Computed values

According to PBEsol, Co<sub>4</sub>Nb<sub>3</sub>TaP<sub>4</sub> (Pm) has a density of states within about 0.4 eV of the Fermi energy of 0.699 states/eV per atom and a TaCoP–NbCoP mixing energy (Pnma endmembers as reference) of -1.365 meV per atom.

At the r2SCAN level, a substitutional titanium impurity at the niobium site in Mo<sub>5</sub>NbTa<sub>2</sub> (I4/mmm) (1 in 4) shows a density of states within about 0.4 eV of the Fermi energy of 0.599 states/eV per atom.

At the r2SCAN level, a neutral palladium vacancy in Pd<sub>2</sub>Rh<sub>5</sub>Ru (I4/mmm) (32-atom cell) shows a density of states within about 0.4 eV of the Fermi energy of 1.277 states/eV per atom.

At the r2SCAN level, Zr4IrRh2Co (Pm) shows a density of states within about 0.4 eV of the Fermi energy of 0.614 states/eV per atom and a Zr<sub>4</sub>Rh<sub>3</sub>Co–Zr<sub>4</sub>Ir<sub>3</sub>Co mixing energy (Pm endmembers as reference) of -5.595 meV per atom.

At the PBEsol level, a neutral Ge-on-Sn antisite (site 1 of 3) in Ba2Au3Sn4Ge (P-4m2) (30-atom cell) shows a density of states within about 0.4 eV of the Fermi energy of 0.371 states/eV per atom.

According to r2SCAN, Ni substituting for Zn in Hf3Pd3Zn2 (P63/mcm) (1 in 8) (remark: doubtful: the average over energy may be far from the value at the Fermi level itself, and can even change the other way) has a density of states within about 0.4 eV of the Fermi energy of 0.640 states/eV per atom.

At the r2SCAN+D3(BJ)-ATM level, a neutral oxygen interstitial defect in Pd<sub>2</sub>Nb<sub>3</sub> (I4/mmm) (25-atom cell) shows a density of states within about 0.4 eV of the Fermi energy of 0.674 states/eV per atom.

At the PBEsol level, a substitutional bismuth impurity at the antimony site in NiBa<sub>3</sub>Sb<sub>2</sub>O<sub>9</sub> (P-3m1) (1 in 4) shows a density of states within about 0.4 eV of the Fermi energy of 0.187 states/eV per atom, a spin polarization near E<sub>F</sub> of -51.09 %, a total spin magnetic moment of the cell of 2.026 Bohr magnetons and a largest local magnetic moment (spin contribution) of 1.572 Bohr magnetons.

According to HSE06, TaNb2MoS8 (P1) has a density of states within about 0.4 eV of the Fermi energy of 0.431 states/eV per atom.

At the vdW-DF2 level, TaNb3Co6Cu2 (Cm) shows a density of states within about 0.4 eV of the Fermi energy of 1.311 states/eV per atom.

According to PBEsol, a neutral indium vacancy (site 5 of 5) in In<sub>5</sub>Ag<sub>8</sub>Ni (Pm) (28-atom cell) has a density of states within about 0.4 eV of the Fermi energy of 0.357 states/eV per atom.

According to HSE06, a neutral Hf-on-Zn antisite in ScHfRhZn (F-43m) (32-atom cell) has a density of states within about 0.4 eV of the Fermi energy of 0.550 states/eV per atom.